{"formula": "individual Cl atom on an uncovered GaN(101̄0) substrate", "xc": "r2SCAN+rVV10", "remark": "this method missed its lab check on barriers", "activation energy for adatom hopping in the second easiest direction [eV]": 1.607}
{"formula": "individual P atom on an uncovered AlN(101̄0) substrate", "xc": "r2SCAN+rVV10", "remark": "this method missed its lab check on barriers; the search for paths was incomplete; relaxed in another spin state, of nearly the same energy; assumes that the spin changes freely along the path", "activation energy for adatom hopping in the second easiest direction [eV]": 2.072}